Simulation summary

| Formula | Space group | Method | Magnetic moment per atom [μB per atom] |
|---|---|---|---|
| NbN | Fm-3m | r2SCAN+rVV10 | 0.0 |
| LiPd2Bi | Fm-3m | r2SCAN | 0.0 |
| cadmium iodate | Fdd2 | r2SCAN+rVV10 | 0.0 |
| Ir2Ga3 | P-3m1 | r2SCAN | 0.0 |
| GaNbN2 | R3m | HSE06+D3 | 0.0 |
| Pd9P | Cm | r2SCAN | 0.0 |
| Ba3AsN | P63/mmc | r2SCAN+rVV10 | 0.0 |
| CaRuCdH6 | F-43m | r2SCAN | 0.0 |